DFT results

r²SCAN run on gadolinium-doped ZrO2 in the polar Pca2_1 phase, Gd on 6.25% of cation sites with compensating V_O on 1.56% of O sites, (001) film at -1% biaxial strain, one quasi-random Zr30Gd2O63 cell, single domain, axis 1 the long one and 3 along the polarization as counted from fluorite (remark: not checked against measurements; functionals disagree widely) finished: piezoelectric constant e33 = -0.62 C/m²
r²SCAN run on lanthanum-doped ZrO2 in the polar Pca2_1 phase, La on 12.5% of cation sites with compensating V_O on 3.12% of O sites, stress-free, one quasi-random Zr28La4O62 cell, single domain, axis 1 the long one and 3 along the polarization as counted from fluorite (remark: not checked against measurements; the polar phase is strongly distorted; functionals disagree widely) finished: piezoelectric constant e33 = -0.50 C/m²